DFT results

At the HSE06 ΔSCF on r2SCAN geometries level, the Na–O complex (Na_Ca–O_F) in α-CaF₂ (charge +2, atom: Na with 5 F at 2.12 to 2.56 Å and 1 O at 2.27 Å, part of the defect) (remark: such values missed their lab check, which had only other elements; HSE06 may give another structure) shows a Na 1s BE shift referenced to the sodium-on-calcium defect with charge -1 of 1.65 eV.